Computed values

compound & symmetry & system & functional & result \\
\hline
Ti$_4$Mo$_4$C$_3$N$_5$ & P3m1, no. 156 & boron on the nitrogen site (BN) (site 3 of 5), 20% B doping & MS1 & near-Fermi-level density of states (DOS, window half-width ≈ 0.4 eV) 0.556 states/eV per atom \\
In$_4$GaAlSb$_6$ & P3m1, no. 156 & tin on the indium site (SnIn) (site 2 of 4), 25% Sn doping & r²SCAN & lattice parameter a 4.584 Å; c 22.40 Å; average distance from the impurity site to the 4 nearest atoms 2.875 Å; ΔV$_{atom}$/V$_{atom}$ 2.418 % \\
Sc2ZrPd & P4/mmm & (110) surface, 7.0 Å film & HSE06 & computed E$_g$ 0.00 eV \\
TiNi$_3$Zn$_2$ & P$\bar{3}$m1, no. 164 & silver on the zinc site (AgZn) (site 1 of 3), 1 out of 12 & LDA & near-Fermi-level density of states (DOS, window half-width ≈ 0.4 eV) 0.697 states/eV per atom \\